Calculated properties

Formula  Symmetry  System  Method  Remark  Energy of formation [eV]
ordered Ni2Ge0.75Si0.25  Imm2, No. 44  neutral nickel vacancy (V_Ni) (site 2 of 5), 36-site supercell, all Δμ = 0 relative to the elemental phases  HSE06  doubtful: it includes the strain energy of another functional's geometry  0.51
Sr2LaRh  Cm, No. 8  neutral rhodium vacancy (V_Rh), 36-site supercell, all Δμ = 0 relative to the elemental phases  r²SCAN  -  1.02
BaScAuSe3  P21/m, No. 11  neutral antisite gold on the selenium sublattice (Au_Se) (next to 3 Au, 2 Ba and 1 Sc), 24-site supercell, all Δμ = 0 relative to the elemental phases  PET-MAD-S 1.6 (machine-learned potential)  -  2.11
Rb2MnI6  Fm-3m, No. 225  neutral rubidium self-interstitial (Rb_i), 36-site supercell, all Δμ = 0 relative to the elemental phases  MS1  doubtful: it includes the strain energy of another functional's geometry  -1.84